Computed values

Calculations on Sb-site Se (Se_Sb) (site 2 of 2) in Ga₃AsSb₂ [P3m1] (site fraction 1/8) with PET-MAD-S 1.6 (machine-learned potential) yield a substitution energy E_sub of -0.31 eV.

With PBE+D3(BJ), we obtain for a nanosheet of GeSSe [P2/m] (3 layers thick) an electron work function of 5.67 eV.